Calculated properties

Q: What does rev-vdW-DF2 give for HI* on N(CH₃)₂-precovered Mo(110), 4.5 N(CH₃)₂ nm⁻² (cell cross-section 1.12 nm^2) (remark: this method missed its lab check on clean surfaces; the layer rearranges into a higher form than its reference, and a lower one may exist; an adsorbed state may be short-lived)?
A: The change in adsorbate binding energy from the clean surface (positive = weakened, negative = strengthened) is 0.49 eV.

Task: estimate the r²SCAN+rVV10//rev-vdW-DF2 result for the reaction HCOOH* → COOH* + H* on Ru(10-15) precovered with 0.6 cymene per nm² (1.69 nm² cell, cymene: p-cymene) (remark: the same calculation in rev-vdW-DF2 missed its lab check on clean surfaces' barriers; the search may have missed a lower arrangement of the layer).
Answer: reverse reaction barrier with respect to separately adsorbed products 1.08 eV

Task: estimate the r²SCAN on HSE06 geometries result for Pd at the Ge position in tetragonal GeO₂ (charge -1, spin 1/2, about C2h symmetry, nucleus: Ge with 6 O at 1.86 to 1.92 Å, 3.43 Å from the atom with the most spin, mean of 2 alike).
Answer: e²qQ/h of ⁷³Ge 11.2 MHz and site spin magnetisation (Voronoi-cell integration) 0.002 electrons

Q: What does DFT-r2SCAN give for polar orthorhombic (Pca21) HfO2 with Y on 6.25% of the cation sites and compensating vacancies on 1.56% of the O sites ((111) film at +2% biaxial strain, one quasi-random Hf30Y2O63 cell, uniform polarization reversal with oxygen crossing the cation planes, through Pbcm) (remark: not checked against measurements)?
A: The polarization reversal barrier is 186.4 meV per formula unit, the energy offset of the reversed-polarization state from the starting state, without dopant migration is -2.2 meV per formula unit and the ½ΔP on switching, c-axis component is 72.1 μC cm⁻².

Q: What does r²SCAN with a full core hole give for an O atom (of a hydroxyl; neighbours In at 2.19 Å (which has 6 O), In at 2.20 Å (6 O), Zn at 2.27 Å (4 O); H at 0.981 Å; 0.98 Å from the defect) at interstitial H (charge +1; as a hydroxyl; nearest metals In at 2.6 Å, In at 2.6 Å, Zn at 2.8 Å, Ga at 3.0 Å and Ga at 3.0 Å) in a-InGaZnO₄ at a low density of 5.53 g/cm³ (1 eV broadening, energies calibrated against the measured ZnO peak) (remark: not checked against measurements; a learned potential made the glass)?
A: The absolute height of the 1st of 3 peaks in the oxygen K-edge absorption spectrum is 1.52 Mb, the maximum cross-section σ_max of O K-edge absorption peak 2 of 3 is 0.76 Mb and the oxygen K-edge X-ray absorption cross section at peak 3 of 3 is 0.61 Mb.

Task: estimate the rev-vdW-DF2 result for Si adatom on free-standing monolayer InSe (remark: the same atoms are lower as another defect; not checked against measurements).
Answer: formation energy when neutral (from diamond-structure Si) 2.89 eV

Task: estimate the DFT-r2SCAN result for an O atom (bonded to 1 In, 1 Ga and 1 Zn; 2.47 Å from the defect) at interstitial H (charge -1; as H on metal; nearest metals Zn at 1.6 Å, In at 2.2 Å, Zn at 2.6 Å, Ga at 2.7 Å and Ga at 3.1 Å) in amorphous In-Ga-Zn oxide (In:Ga:Zn = 1:3:6) (remark: not checked against measurements; a learned potential made the glass; usually not the lowest form at this charge; includes a lasting rearrangement of the glass; without the cell's charged background, about 0.2 eV higher per unit of positive charge; with the core hole its sign may differ).
Answer: initial-state O 1s binding energy relative to the average for oxygen in the defect-free film -0.20 eV and initial-state O 1s core-level binding energy shift relative to the same atom in the defect-free structure -0.05 eV

Task: estimate the LC-ωPBE-D3(BJ)/SMD//B3LYP-D4 result for the wet-etch step in which H₃PO₄ in water breaks the Ge-O bond of the GeO₂ cluster model Ge(OH)₃-OGe(OH)₃ (6 extra explicit H2O, [etchant] = 1 M, associative pathway) (remark: this method missed its lab check).
Answer: complexation free energy at 25 °C (reactant complex minus separated reactants) 15.1 kJ mol⁻¹, activation free energy from the separated reactants to the first transition state (Ge–O bond formation) at 25 °C 41.3 kJ mol⁻¹, relative free energy ΔG of the adduct IM1 at 25 °C (separated reactants taken as zero) 31.8 kJ mol⁻¹, second-intermediate free energy referenced to the free reactants (adduct, 25 °C) 31.6 kJ mol⁻¹ and Gibbs free energy of the product complex relative to the separated reactants at 25 °C 6.5 kJ mol⁻¹

Q: What does DFT-r2SCAN give for Mg at the Hf position paired with the Cu interstitial in monoclinic HfO₂ (net charge -1 e) (remark: such values missed their lab check, which had only other elements)?
A: The initial-state shift in Hf 4f core-electron binding energy (ΔCEBE) from its perfect-crystal value, for a single atom 3.1 Å from the defect center is -0.25 eV, the initial-state shift in Hf 4f core-electron binding energy (ΔCEBE) from its perfect-crystal value, for a single atom 3.3 Å from the defect center is -0.16 eV, the initial-state shift in Hf 4f core-electron binding energy (ΔCEBE) from its perfect-crystal value, for a single atom 3.5 Å from the defect center is -0.13 eV, the initial-state shift in Hf 4f core-electron binding energy (ΔCEBE) from its perfect-crystal value, for a single atom 3.8 Å from the defect center is -0.10 eV and the initial-state shift in Hf 4f core-electron binding energy (ΔCEBE) from its perfect-crystal value, for a single atom 4.2 Å from the defect center is -0.35 eV.

Task: estimate the optB88-vdW//rev-vdW-DF2 result for the reaction SiH3Cl* → SiH2Cl* + H* on Si-terminated PtSi(011) (axes b < a < c) precovered with 3.8 CH3 per nm² (cell cross-section 1.58 nm^2) (remark: not checked against measurements).
Answer: reaction energy E_rxn, non-interacting separate adsorbates -1.22 eV

Q: What does DD-r²SCAN give for Mg at the Zr position paired with Sc at the Zr position in m-ZrO₂ (minimum-energy configuration at every charge state) (remark: not checked against measurements)?
A: The trace of the relaxation volume tensor for q = -1, E_F at the VBM is 0.4 Å3, the relaxation volume ΔV_rel of the -1 charge state, Fermi energy at the conduction band edge is 0.0 Å3, the dE_f/dε_∥ ((001) biaxial strain, tension positive, charge state -1, E_F = E_VBM) is 15 meV/% and the strain sensitivity of the charged-state formation energy at the VBM, q = -1, uniaxial tensile stress along [100], signed per unit tensile strain is -74 meV/%.

Q: What does RPBE//r²SCAN+rVV10 give for the etch step (*NH)(*O)Si(OH)2 + H2O(g) + H2O(g) → (*O)Si(OH)3 + *NH2 + H2O(g) (H2O breaking the Si-N back bond, with a second H2O as the proton's relay; once the site has reacted with 1 H2O) on a-Si₂N₂O slab carrying 1.7 NH₂, 3.4 OH and 3.4 NH per nm² of surface (Si site with initial Si-O bond lengths of 1.62, 1.63 and 1.66 Å and Si-N of 1.71 Å, cleavage of the 1.71 Å bond, 1.18 nm² surface cell) (remark: not checked against measurements; one patch of a glass that a learned potential made; one site of one small amorphous model; the surface is metastable, as it has a lower form)?
A: The total adsorption energy of the two co-adsorbed reactants (negative for exothermic adsorption) is -0.71 eV.

Q: What does DD-PBE0 on r²SCAN geometries give for an added Y atom in a-Si:H (H content 10 at.%) (E_F halfway between the valence and conduction band edges) (remark: not checked against measurements; a learned potential made the glass)?
A: The most stable charge state is 1 e.

Task: estimate the ωB97M-V//ωB97X-D3(BJ) result for the gas-phase abstraction reaction between Al(N(CH₃)₂)3 and CH₃ producing Al(CH₃NCH₂)(N(CH₃)₂)2 plus CH₄.
Answer: enthalpy change of the reaction at 298 K -61.9 kJ mol⁻¹, ΔG_rxn (100 °C, 1 bar) -66.9 kJ mol⁻¹, ΔG_rxn (200 °C, 1 bar) -68.3 kJ mol⁻¹, ΔG_rxn (300 °C, 1 bar) -69.6 kJ mol⁻¹ and ΔG_rxn (400 °C, 1 bar) -70.9 kJ mol⁻¹

Q: What does DFT-r2SCAN give for C at the Si position paired with a vacancy on the O sublattice in quartz (SiO₂) in P3₂21 (M_tot = 0 μ_B at q = 0, M_tot = 1 μ_B at q = -1, metastable state at q = -1) (remark: one vibration describes it poorly; such values missed their lab check)?
A: The HR factor, q = 0, starting at the q = -1 geometry is 83, the effective phonon frequency ħΩ for charge state 0 in the 0/-1 configuration coordinate diagram is 22 meV, the effective phonon frequency ħΩ for charge state -1 in the 0/-1 configuration coordinate diagram is 18 meV and the emission linewidth at 0 K for hole capture by the -1 charge state is 0.55 eV.

Q: What does DFT-HSE06 give for La at the Al position paired with Zn at the Al position in α-Al₂O₃ (charge 0, spin 1/2, about C1 symmetry, nucleus: Al with 6 O at 1.85 to 1.96 Å, 1.9 Å from the atom with the most spin)?
A: The ²⁷Al C_Q is 3.35 MHz, the η is 0.72, the site spin magnetisation (Voronoi-cell integration) is 0.001 electrons, the site-projected net spin of s character (PAW sphere) is -0.001 electrons and the integrated d spin density inside the atomic PAW sphere is 0.002 electrons.

Task: estimate the LAK + Landauer transport result for Sn-decorated Σ11 (113)[11̄0] STGB of FCC Rh (substitutional at Rh site, 8.35 solute atoms/nm²) (remark: the same calculation in r2SCAN missed its lab check on pure metals' clean boundaries; may not be converged).
Answer: solute contribution to the specific grain boundary resistance 0.573 fΩ m², resistance-area product 0.759 fΩ m², R̄ 64.4 % and area-normalised Landauer conductance, G/A 0.8487 ×10¹⁵ S/m²

Task: estimate the PBE0-D3(BJ) on r²SCAN+rVV10 geometries result for the reaction La-O + H2 → La-H + H-O of one molecule with one La-O bond in a-La₂O₃ (at one 2.39 Å bond selected for low transition-state and product energies, attacked La coordinated by 6 O, leaving O by 3 La, La–O–La angles of 105° and 106° to the breaking bond) (remark: a learned potential made the glass; the attacked bond doesn't fully break).
Answer: theoretical electronic gap of the cell at k = 0 in the transition state (TS) 5.69 eV and theoretical Γ–Γ gap of the periodic cell in the product configuration 5.65 eV

Task: estimate the HISS result for C_Si near the interface of SiO₂ on polar 4H-SiC faces, structure model 3 (SiO₂ on carbon-face (0001̄) 4H-SiC, site in the SiC 1.6 Å away from interface 2, with 4 nearest-neighbour C) (remark: one site in one model; one charge is only metastable; the same calculation in HSE06 missed its lab check).
Answer: 0/-1 trap level above the valence band edge of 4H-SiC 4.24 eV

Q: What does PBEsol ΔSCF on r²SCAN geometries give for interstitial Ru in wurtzite GaN in P63mc (charge 0, atom: Ru with 3 N at 1.82 to 2.25 Å and 6 Ga at 2.25 to 2.73 Å, part of the defect) (remark: such values missed their lab check, which had only other elements; the ground state's spin is unsure)?
A: The Ru 3d core-level shift with respect to Ru_Ga in the +1 charge state is -2.76 eV.

Q: What does r²SCAN+rVV10 give for the reaction In-O + HCl → In-Cl + H-O of one molecule with one In-O bond in a-In₂O₃ (one 2.33 Å bond, chosen for its low-lying saddle point, between the attacked In (bonded to 6 O) and the leaving O (bonded to 4 In, at 105°, 120° and 134° to the bond)) (remark: a learned potential made the glass; other bonds change too; the molecule falls apart with no barrier; includes a lasting rearrangement of the glass)?
A: The zero-point contribution to the energy of reaction (referenced to the isolated molecule and pristine glass) is 0.18 eV.

Q: What does DFT-r2SCAN give for tetragonal HfO₂ (P42/nmc) whose O sites are 3.12% vacant, uncompensated (Hf₃₂O₆₂ supercell in its lowest-energy orientation, clamped to the 0% biaxially strained (111) plane of the polar phase) (remark: not checked against measurements; the tetragonal cell has distorted in this method)?
A: The shortest edge length of the pseudo-cubic unit cell is 5.076 Å.

Q: What does DFT-PBEsol give for (0001) cleavage through a layer of substitutional La on Co sites in hexagonal Co in P6₃/mmc (Γ_La = 4.78 nm⁻² (1 per 4 primitive 2D cells), cell charge q = 0, cleavage between atomic planes spaced by 1.98 Å, pre-cleavage state with La in the host)?
A: The La Bader charge is 0.66 e, the minimum La-Co distance is 2.457 Å, the La magnetic moment is 0.14 μ_B and the sheet-normal dilatation is 0.43 Å.

Q: What does DFT-r2SCAN give for an In atom (bonded to 5 O; 3.20 Å from the defect) at interstitial H (charge +1; as a hydroxyl; nearest metals In at 2.7 Å, Zn at 2.9 Å, In at 3.0 Å, Zn at 3.0 Å and In at 3.0 Å) in non-crystalline In–Ga–Zn oxide with [In]:[Ga]:[Zn] = 2:2:1 (remark: not checked against measurements; a learned potential made the glass; includes a lasting rearrangement of the glass; without the cell's charged background, about 0.2 eV higher per unit of positive charge; with the core hole its sign may differ)?
A: The initial-state In 1s binding energy relative to the average for indium in the defect-free film is -0.19 eV and the initial-state In 1s core-level binding energy shift relative to the same atom in the defect-free structure is -0.09 eV.

Task: estimate the r²SCAN+rVV10 result for an isolated Nb atom adsorbed on the basal plane of single-layer 1T-HfS₂ (no chemical reaction with the support) (remark: this method missed its lab check).
Answer: adatom binding energy E_b, free-atom reference (positive = bound) 4.46 eV

Task: estimate the PBEsol on r²SCAN geometries result for migration of the Sn interstitial in orthorhombic C1 Mo2 in Pbcn (setting with a shortest and b longest) (remark: not checked against measurements).
Answer: migration barrier E_m (∥ [001]) 0.71 eV, 3D migration barrier 2.09 eV and solution energy at the highest saddle point, relative to bulk Sn 8.25 eV

Task: estimate the DFT-HSE06 result for Mg on Ga's site with added H near the interface of Al2O3 on GaN(0001) (distance from interface 1 3.5 Å, within GaN, (0001) Ga-face in contact with Al₂O₃) (remark: one site in one model; its depth differs with its charge).
Answer: net spin moment of the cell at charge 0 0.00 μ_B

Task: estimate the transition-state theory on rev-vdW-DF2//r²SCAN+rVV10 result for the reaction ZnEt2 → ZnEt* + Et* (dissociative adsorption) on bare Cu2O(111) (slab area 1.24 nm² per cell) (remark: r2SCAN+rVV10 missed its lab check on barriers; the reference surface relaxed to a lower form).
Answer: lg(k/s⁻¹) for passage over the barrier from the adsorbed state at 100 °C 7.5, lg(k/s⁻¹) for passage over the barrier from the adsorbed state at 200 °C 8.8, lg(k/s⁻¹) for passage over the barrier from the adsorbed state at 300 °C 9.7 and lg(k/s⁻¹) for passage over the barrier from the adsorbed state at 400 °C 10.3

Task: estimate the harmonic transition-state theory on rev-vdW-DF2 result for the reaction Pt(CH3)(CO)2* → Pt(CO)2* + CH3* on Pt(111) (remark: this method missed its lab check on barriers; the barrier may be too low, as DFT didn't follow the whole path; an earlier saddle may be higher).
Answer: log10 of the reverse rate constant in s⁻¹ at 300 °C, per site at unit coverages 6.3

Task: estimate the LAK on r²SCAN geometries result for a Zn atom (bonded to 4 O; 3.78 Å from the defect) at an O vacancy holding one H (charge -1; as H on metal; the missing O was bonded to 2 In, 1 Ga and 1 Zn; nearest metals Ga at 2.1 Å, In at 2.2 Å, Zn at 2.2 Å, In at 2.4 Å and Zn at 3.2 Å) in non-crystalline In–Ga–Zn oxide with [In]:[Ga]:[Zn] = 1:3:2 (remark: such values missed their lab check; a learned potential made the glass; it may ionize in a larger cell; metals trap two of the electrons, and in HSE06 such forms are almost never as stable as charge +1; the sign means little, as η is near 1).
Answer: electric quadrupole interaction constant C_Q(⁶⁷Zn) -22.1 MHz

Q: What does a mean-field microkinetic model on r²SCAN+rVV10//rev-vdW-DF2 (worse than guessing on published processes) give for thermal ALD of Ti5Si3 on Si/Ti-terminated Ti5Si3(0001) from TiCl4, then SiH2Cl2 (doses: 10 Pa for 2 s then 100 Pa for 10 s, with 5 s purges) (remark: this model missed its lab check; some by-products' volatility is assumed; etching; that may be false, as this functional puts deposition too far uphill)?
A: The net Si loading per cycle at T = 300 °C is -0.75 atoms/nm² and the net Ti loading per cycle at T = 300 °C is -1.2 atoms/nm².

Q: What does DFT-r2SCAN give for cleavage on the (10-10) plane of Os in P63/mmc (cut between atomic planes 1.58 Å apart) (remark: r2SCAN probably overstates the clean faces' magnetism)?
A: The rigid-body separation energy E_sep at a crack opening of 0.15 Å is 0.250 J m⁻², the rigid-body separation energy E_sep at a crack opening of 0.3 Å is 0.846 J m⁻², the rigid-body separation energy E_sep at a crack opening of 0.45 Å is 1.616 J m⁻², the rigid-body separation energy E_sep at a crack opening of 0.56 Å is 2.222 J m⁻², the rigid-body separation energy E_sep at a crack opening of 0.6 Å is 2.443 J m⁻² and the rigid-body separation energy E_sep at a crack opening of 0.8 Å is 3.512 J m⁻².